tetragonal manganese disilicide in I4/mcm, #140 by r2SCAN → formation energy from the elements -0.04 eV atom⁻¹
SnPb3Ge4 in P3m1 by PBE → formation energy from the elements 0.22 eV atom⁻¹
orthorhombic ScGaN2 (scandium gallium nitride) in Pna21, #33 by MACE-MPA-0 (machine-learned potential) → formation energy from the elements -1.07 eV atom⁻¹
tetragonal Sc2Ru3Cu3C2 (scandium ruthenium copper carbide) in P4mm, #99 by PET-MAD-S 1.6 (machine-learned potential) → formation energy from the elements -0.11 eV atom⁻¹
trigonal LAO in P3m1, #156 by PBEsol → formation energy from the elements -2.79 eV atom⁻¹; vs experimental value: LaAlO3 (R-3c): formation enthalpy -3.7185 eV/atom (298 K)
trigonal Y3Sc2InP6 (yttrium scandium indium phosphide) in P3m1, #156 by r²SCAN+SOC (remark: doubtful: it includes the strain energy of another functional's geometry) → formation energy from the elements -1.48 eV atom⁻¹
monoclinic HfTi3O8 (hafnium titanium oxide) in P2/m, #10 by PBEsol → formation energy from the elements -3.24 eV atom⁻¹
Sn2AuIn in Fm-3m by PET-OMat-S (machine-learned potential) → formation energy from the elements 0.03 eV atom⁻¹
HgZnSSe in P3m1 by MACE-MPA-0 (machine-learned potential) → formation energy from the elements -0.43 eV atom⁻¹
W2ZrN3 in P3m1 by rVV10+SOC (remark: doubtful: it includes the strain energy of another functional's geometry) → formation energy from the elements -0.41 eV atom⁻¹
WCu5 in P6322 by rSCAN (remark: doubtful: it includes the strain energy of another functional's geometry) → formation energy from the elements 0.37 eV atom⁻¹
trigonal ScYAl2O6 (scandium yttrium aluminum oxide) in P-3m1, #164 by SevenNet-0 (machine-learned potential) → formation energy from the elements -3.27 eV atom⁻¹
monoclinic W2Nb2STe7 in Cm, #8 by PBE (remark: doubtful: it includes the strain energy of another functional's geometry) → formation energy from the elements -0.31 eV atom⁻¹
SrSnO3 in P4/mbm by MACE-MPA-0 (machine-learned potential) → formation energy from the elements -2.37 eV atom⁻¹
rock-salt lithium bromide by r2SCAN → formation energy from the elements -1.84 eV atom⁻¹; vs experimental value: formation enthalpy -83.9 kcal/mol, or -1.82 eV/atom (NaCl type, 298 K)
In3Ga2AlN6 in P3m1 by PBEsol → formation energy from the elements -0.39 eV atom⁻¹
HfTiSi3Ge in Cm by LDA (remark: doubtful: it includes the strain energy of another functional's geometry) → formation energy from the elements -0.61 eV atom⁻¹
orthorhombic In6PAs3Sb2 in Pmm2, #25 by PBEsol+D3 → formation energy from the elements -0.13 eV atom⁻¹
CuInTe2 in R3m by PET-MAD-S 1.6 (machine-learned potential) → formation energy from the elements -0.33 eV atom⁻¹; vs experimental value: CuInTe2 (I-42d): formation enthalpy -107.1 kJ/mol
15R-zinc sulphide by LDA (remark: doubtful: it includes the strain energy of another functional's geometry) → formation energy from the elements -0.89 eV atom⁻¹; vs experimental value: ZnS (zincblende, F-43m): formation enthalpy -206 kJ/mol (298.15 K)
monoclinic intermetallic Ti2W2Cu in Cm, #8 by LDA (remark: doubtful: it includes the strain energy of another functional's geometry) → formation energy from the elements 0.10 eV atom⁻¹
monoclinic HfTaO4 (hafnium tantalum oxide) in P21/c, #14 by PBEsol (remark: doubtful: it includes the strain energy of another functional's geometry) → formation energy from the elements -3.06 eV atom⁻¹
BaCu in Pm-3m by MACE-MPA-0 (machine-learned potential) → formation energy from the elements 0.06 eV atom⁻¹
triclinic ScAlB2N4 in P1, #1, P1 order with 56% unlike pairs by MACE-MPA-0 (machine-learned potential) (remark: doubtful: the cells may differ in a second way, such as a distortion that only some of them made, so their differences needn't come from the stated change) → formation energy from the elements -1.31 eV atom⁻¹